Simulation summary

Q: What does PBEsol give for triclinic CaCdSi2O4(OH)4 [P1]?
A: The formation energy is -2.05 eV atom⁻¹.

Q: What does r²SCAN give for NaTlO2 [R-3m]?
A: The mass per unit volume is 8.02 g/cm³, the formation energy ΔEcp relative to the most competing phases is -151 meV atom⁻¹ and the cohesive energy of the solid is 3.42 eV atom⁻¹.